Simulation summary

Q: What does r2SCAN give for a monoclinic Bi₂O₃(010) slab (film thickness 8.1 Å)?
A: The E_surf is 0.30 J/m^2.

Q: What does r2SCAN give for a hexagonal ScP(112̄0) slab (#194) (film thickness 7.4 Å)?
A: The ionization potential is 4.23 eV.

Q: What does PBE give for tetragonal WIrO₄ (#109) (remark: doubtful)?
A: The average DOS within approximately ±0.4 eV of the Fermi level is 0.488 states/eV per atom.

Q: What does PBE give for Ga4Al12SiN15 (R3m)?
A: The largest local magnetic moment (spin contribution) is 0.172 μB.

Q: What does r2SCAN give for tetragonal ordered Ga₀.₂Al₀.₈As (#82)?
A: The calculated band gap is 1.81 eV.

Task: estimate the PBEsol result for a tetragonal NiAl₄(110) slab (#87) (film thickness 13.0 Å).
Answer: mean distance to the closest neighbouring atom 2.492 Å, distance between the top and bottom atomic planes of the slab 11.96 Å and min. internuclear distance 2.419 Å

Q: What does PBEsol give for a tetragonal PbWS₄(001) slab (#88) (film thickness 7.8 Å)?
A: The mean distance to the closest neighbouring atom is 2.301 Å, the distance between the top and bottom atomic planes of the slab is 6.380 Å and the min. internuclear distance is 2.179 Å.

Q: What does HSEsol give for a freestanding sheet of CdI2-type SnSe₂ (4-layer slab)?
A: The calculated band gap is 1.15 eV.
Experimentally, SnSe2 (P-3m1) has a band gap of 1.0 eV (n-type).